First-principles data

Calculations on Pd2CuSn (space group Fm-3m) with DFT-r2SCAN yield a heat of formation of -0.4 eV/atom.

Calculations on TaVSSe<sub>3</sub> (space group P3m1) with optB88-vdW (remark: doubtful: it includes the strain energy of another functional's geometry) yield a heat of formation of -0.9 eV/atom.

With PET-MAD-S 1.6 (machine-learned potential), we obtain for BaAlTe<sub>2</sub>F (space group P4/mmm) a heat of formation of -1.8 eV/atom.

With DFT-PBEsol, we obtain for MnFe5Al4 (space group P4/mmm) (remark: doubtful) a heat of formation of -0.3 eV/atom.

With PET-OMat-S (machine-learned potential), we obtain for Pt<sub>5</sub>ZnAl<sub>2</sub> (space group Cmmm) a heat of formation of -0.8 eV/atom.

With DFT-HSE06, we obtain for Fe2PdNi6 (space group C2/m) (remark: doubtful: it includes the strain energy of another functional's geometry) a heat of formation of -0.2 eV/atom.

Calculations on Sr<sub>3</sub>FeRuO<sub>8</sub> (space group R3m) with MS0 (remark: doubtful: it includes the strain energy of another functional's geometry) yield a heat of formation of -2.0 eV/atom.

Calculations on Ti<sub>7</sub>Ni (space group I4/mmm) with BEEF-vdW yield a heat of formation of 0.0 eV/atom.

Calculations on ZnHgTe2 (space group P21/m) with r²SCAN+rVV10 yield a heat of formation of -0.3 eV/atom.

Calculations on TaPtS<sub>2</sub>Se<sub>2</sub> (space group Pm) with RPA@r²SCAN (remark: doubtful: it includes the strain energy of another functional's geometry) yield a heat of formation of -0.6 eV/atom.

Calculations on NaTi2O4 (space group Pnma) with DFT-r2SCAN yield a heat of formation of -3.1 eV/atom.

With SevenNet-0 (machine-learned potential), we obtain for Nb3MoSe2Te6 (space group P3m1) (remark: doubtful: it includes the strain energy of another functional's geometry) a heat of formation of -0.5 eV/atom.

Calculations on CeRhCoSnSi (space group Imm2) with DFT-PBEsol yield a heat of formation of -0.7 eV/atom.

With SevenNet-l3i5 (machine-learned potential), we obtain for TaIr (space group Pmma) a heat of formation of -0.6 eV/atom.

With PBEsol+D3, we obtain for Zn2CdHg2Se2Te3 (space group P1) (P1 order with 59% unlike pairs) (remark: doubtful: it includes the strain energy of another functional's geometry) a heat of formation of -0.2 eV/atom.

With DFT-r2SCAN, we obtain for Hf4CO2N (space group P4/mmm) a heat of formation of -2.0 eV/atom.

With PET-OMat-S (machine-learned potential), we obtain for UCoP<sub>2</sub> (space group P4/nmm) a heat of formation of -0.8 eV/atom.

With MS-B86bl, we obtain for Au<sub>2</sub>AsSe (space group R-3m) (remark: doubtful: it includes the strain energy of another functional's geometry) a heat of formation of 0.1 eV/atom.

Calculations on Hf<sub>2</sub>Re<sub>3</sub>Fe (space group R-3m) with MACE-MPA-0 (machine-learned potential) yield a heat of formation of -0.3 eV/atom.

With r²SCAN+rVV10, we obtain for Ca<sub>2</sub>Ag<sub>3</sub>Ga (space group R-3m) a heat of formation of -0.3 eV/atom.

Calculations on LaZnAl<sub>2</sub>Sn (space group I4mm) with vdW-DF-C09 yield a heat of formation of -0.4 eV/atom.

With rMS-RPBEl, we obtain for SnRe2S5Te (space group P3m1) (remark: doubtful: it includes the strain energy of another functional's geometry) a heat of formation of 0.1 eV/atom.

With rVV10, we obtain for C<sub>18</sub>H<sub>12</sub>IN<sub>3</sub>O<sub>3</sub> (space group P-1) a heat of formation of -0.2 eV/atom.

With DFT-PBEsol, we obtain for ScMg<sub>3</sub>AlO<sub>6</sub> (space group R3m) a heat of formation of -3.0 eV/atom.